Calculated properties

1. transition state of the gas-phase ligand exchange SiH3N(CH3)2 + SiH(CH3)3 → SiH4 + Si(CH3)3(N(CH3)2), singlet pathway: ωB97X-D3(BJ) r_Si–N (breaking bond) 1.83 angstrom, Si–N Mayer BO (bond being broken) 0.78, r_Si–H (breaking bond) 1.65 angstrom, Si–H Mayer BO (bond being broken) 0.57, length of the developing silicon–hydrogen bond 1.84 angstrom, MBO(Si···H) for the bond being formed 0.33
2. second intermediate in the aqueous cleavage of the Si-N bond of Si(NH2)2(OH)-N(SiH3)2 (a cluster model of silicon nitride) by HF2⁻ with NH4⁺, 3 further explicit waters, etchant at 1 mol/L, its parts already together, associative path; at this point: adduct: B3LYP-D4/C-PCM interatomic distance r(Si-N) for the bond to the departing group 1.741 angstrom, new Si–F bond length 1.649 angstrom, angle between the newly formed bond and the leaving-group bond 113 °
3. transition state of the gas-phase ligand exchange Sn(N(CH3)2)4 + SiH2Cl2 → Sn(N(CH3)2)3Cl + SiH2ClN(CH3)2, singlet pathway: ωB97X-D3(BJ) length of the developing silicon–nitrogen bond 1.91 angstrom, MBO(Si···N) for the bond being formed 0.72
4. third intermediate in the aqueous cleavage of the Si-N bond of Si(NHSiH3)(NH2)2-NHSiH3 (a cluster model of silicon nitride) by HF with H3PO4, 3 further explicit waters, etchant at 1 mol/L, its parts already together, associative path; at this point: adduct: B3LYP-D4/C-PCM interatomic distance r(Si-N) for the bond to the departing group 1.971 angstrom